First-principles data

MgY6Ru5 (Immm), (001) surface, 14.4 Å film by PBEsol => density of states within about 0.2 eV of the Fermi energy 0.804 states/eV per atom
orthorhombic Ti2Sn (0 0 1) (Cmcm, orthorhombic), 11.1 Å film by HSE06 (remark: doubtful: it includes the strain energy of another functional's geometry) => surface energy 1.75 J/m²
trigonal CuBi4Te7 (P-3m1, trigonal), titanium incorporated on the bismuth sublattice (site 2 of 2), 1 in 12 by rVV10 => ΔE_sub -0.81 eV
hexagonal Ca3BPO3 (P6_3/mmc, hexagonal), germanium incorporated on the boron sublattice, 1 in 6 by DSH => theoretical largest Eg near the Fermi energy 1.915 eV, theoretical highest occupied to lowest unoccupied eigenvalue gap 1.545 eV, net spin magnetisation per cell 1 μ_B, maximum spin magnetic moment on a single atom 0.114 μ_B
trigonal Ba2Ag6In (10-10) (P-3m1, trigonal), 10.9 Å film by mBEEF => work function φ 2.37 eV
orthorhombic Nb4InAlC2 (Amm2, orthorhombic) by PET-OMat-S (machine-learned potential) => average volume per atom 15.5 Å³/atom
orthorhombic Ba3Sr4O7 (Immm, orthorhombic), sulfur incorporated on the oxygen sublattice (site 4 of 4), 1 in 14 by HSE06 => ΔE_sub 1.58 eV
MgTe (Pmmn), (010) surface, 14.0 Å film by HISS+SOC => conduction band minimum below the vacuum level 2.98 eV
tetragonal Co3Pt5 (1 1 0) (P4/mmm, tetragonal), 9.5 Å film by MACE-MPA-0 (machine-learned potential) => surface energy 2.13 J/m²
PdNiSi2 (P21/m) by SevenNet-0 (machine-learned potential) => shear modulus (VRH average) 35.80 GPa, E_Hill 99.76 GPa, highest zone-center phonon frequency of the computed cell 349.0 1/cm, polycrystalline Poisson's ratio ν (Hill average) 0.393, longitudinal sound velocity vl (polycrystalline) 5.520 km/s, polycrystalline shear wave velocity 2.314 km/s
monoclinic AgNCO (P2_1/m, monoclinic), antimony incorporated on the oxygen sublattice, 1 in 8 by HSE06+D3(BJ) => theoretical largest Eg near the Fermi energy 1.616 eV, theoretical highest occupied to lowest unoccupied eigenvalue gap 0.944 eV, net spin magnetisation per cell 1 μ_B
trigonal ScAgGa (P31m, trigonal), neutral scandium on the gallium site, 27-atom cell, from the pure elements by HSE06 (remark: doubtful: it includes the strain energy of another functional's geometry) => formation energy E_f 0.52 eV